DFT results

Calculations on a neutral Ni-on-Ti antisite in Ti2NiZn5 in I4/mmm (32-atom cell) with r²SCAN (remark: doubtful: two programs disagree under PBEsol) yield a net spin moment of the cell of 7.11 μB and a largest spin moment on one atom of 0.837 μB. With GGA-PBEsol, we obtain for the MgLaCu2Ga2(10-10) surface in P-3m1 (11.0 Å thick film) a work function of 4.29 eV. With r²SCAN, we obtain for TiNb3Ir4Co4 in Imm2 a density of 13.52 g/cm³, a mean distance to the nearest neighbour of 2.501 Å, a lattice constant a of 4.205 Å, a lattice constant b of 10.68 Å, a lattice constant c of 7.283 Å and a mean distance from Nb to its 11 nearest neighbours of 2.662 Å. With r²SCAN, we obtain for the FrCuAs(010) surface in C2/m (6.2 Å thick film) an ionization energy of 3.07 eV. Calculations on the (11-20) surface of Ta2Nb2CN in P3m1 (6.2 Å film) with HSE06 yield a density of states within about 0.2 eV of the Fermi level of 0.493 states/eV per atom. Calculations on Zr8Zn7Cu in I4/mmm (closely spaced dopants) with HSE06 (remark: doubtful: it includes the strain energy of another functional's geometry) yield an interaction energy of the pair (negative for attraction) of 0.093 eV. Calculations on the CsHSe(010) surface in P21/m (11.1 Å thick film) with LDA yield an electron affinity of 2.00 eV. Calculations on CaCu4P2 in P42/mnm with PET-OMAD-S (machine-learned potential) yield an energy of formation of -0.50 eV/atom. Calculations on Co substituting for As in Cu3AsS4 in Pmn21 (1 in 4) with r²SCAN yield a lattice constant a of 7.331 Å, a lattice constant b of 6.358 Å, a lattice constant c of 6.094 Å, a mean distance from the doped site to its 4 nearest neighbours of 2.126 Å and a change in volume per atom of -1.887 %. With OFR2, we obtain for BeOsSi in I4mm a calculated widest gap near the Fermi level of 0.554 eV and a calculated gap between filled and empty levels of 0.554 eV. With rVV10, we obtain for a sheet of MgPSe3 in R-3 (2 monolayers) an ionization energy of 6.05 eV. With GGA-PBEsol, we obtain for a Ta_Co center in Heusler MnCo2Si in Fm-3m (1 out of 16) a density of states within about 0.4 eV of the Fermi level of 0.443 states/eV per atom, a net spin moment of the cell of 36.01 μB and a largest spin moment on one atom of 2.885 μB.